Simulation summary

amorphous In-Ga-Zn oxide (In:Ga:Zn = 1:2:1), Ga atom (bonded to 4 O; 3.46 Å from the defect) at interstitial H (charge -1; as H on metal; nearest metals Zn at 1.6 Å, Zn at 1.8 Å, Zn at 2.9 Å, In at 3.3 Å and Ga at 3.5 Å) by r2SCAN (remark: not checked against measurements; a learned potential made the glass; usually not the lowest form at this charge; includes a lasting rearrangement of the glass; without the cell's charged background, about 0.2 eV higher per unit of positive charge; with the core hole its sign may differ) → initial-state Ga 1s binding energy relative to the average for gallium in the defect-free film 0.46 eV, Ga 1s binding energy shift in the initial-state approximation, relative to the same atom without the defect -0.06 eV
amorphous Ga-Zn oxide (Ga:Zn = 1:1), Ga atom (bonded to 4 O; 3.97 Å from the defect) at an O vacancy (charge 0; the missing O was bonded to 1 Ga and 2 Zn; nearest metals Ga at 1.4 Å, Zn at 1.5 Å, Zn at 1.8 Å, Ga at 3.3 Å and Ga at 3.4 Å) by r2SCAN (remark: not checked against measurements; a learned potential made the glass; with the core hole its sign may differ) → initial-state Ga 1s binding energy relative to the average for gallium in the defect-free film 0.02 eV, Ga 1s binding energy shift in the initial-state approximation, relative to the same atom without the defect -0.01 eV
indium gallium oxide (amorphous, 1 In per 2 Ga), Ga atom (bonded to 5 O; 3.25 Å from the defect) at an O vacancy holding two H (charge 0; as two H on metals; the missing O was bonded to 3 Ga; nearest metals Ga at 1.9 Å, Ga at 2.3 Å, Ga at 2.7 Å, Ga at 3.0 Å and Ga at 3.3 Å) by r2SCAN (remark: not checked against measurements; a learned potential made the glass; includes a lasting rearrangement of the glass; with the core hole its sign may differ) → initial-state Ga 1s binding energy relative to the average for gallium in the defect-free film -0.08 eV, Ga 1s binding energy shift in the initial-state approximation, relative to the same atom without the defect -0.18 eV
gallium zinc oxide (amorphous, 1 Ga per 2 Zn), Ga atom (neighbours O at 1.86, 1.87, 1.87 and 1.92 Å; nearest metal Zn at 2.83 Å), non-defective cell, melt-quench realization 4 by r2SCAN (remark: not checked against measurements; a learned potential made the glass) → initial-state Ga 1s binding energy relative to the average for gallium in the defect-free film 0.49 eV